HSE06 ΔSCF on r2SCAN+rVV10 geometries gives an O atom (in C12H29O4Zr; bonded to H, C and Zr; donating an H bond to O) of reacted Zr(OiPr)4 (turned into C12H29O4Zr (with H from the slab, on O)) on (101)-oriented α-cristobalite SiO₂ with a single-silanol surface concentration of 4.9 × 10¹⁴ cm⁻² (coverage 0.61 per nm²) (remark: its lab check passed, but had no case like this; other products may be lower) an O 1s BE (vs. E_vac of the adsorbate-free surface, one-point calibration to experiment) of 538.39 eV and an O 1s CLS relative to the substrate component of 0.43 eV. DD-PBE0 on HSE06 geometries gives Ca on Hf's site next to N on O's site in monoclinic HfO2 (P21/c) (charge -2, spin 1/2, on the O site with 4 Hf at a mean 2.20 Å, about C1 symmetry, nucleus: O with 4 Hf at 2.11 to 2.30 Å, 2.6 Å from the atom with the most spin) (remark: the sign means little, as η is near 1) a ¹⁷O NQCC of -0.77 MHz. r2SCAN molecular dynamics gives the recoil ejection of AlF2 from the surface of rearranged form of amorphous Al2O3 with OH, then modified (added HF: 1.8 per nm²) (kick along the outward normal to the group AlF2 as a whole, which has 2 Al-O bonds to the surface and whose Al lies 1.68 Å below the highest atom, 1.11 nm² cell at 0 K, one trajectory after a recoil of 18.77 eV, the departing fragment being the kicked atoms with any ligands that hung on them, less any that have broken away) (remark: may be off, as the trajectory didn't conserve energy well; a learned potential made the glass) an upward displacement of the departing fragment at t = 62.96 fs of 3.55 Å, an upward displacement of the departing fragment at t = 76.46 fs of 4.03 Å, an upward displacement of the departing fragment at t = 94.43 fs of 4.52 Å, an upward displacement of the departing fragment at t = 141.91 fs of 5.00 Å and an upward displacement of the departing fragment at t = 256.81 fs of 5.51 Å.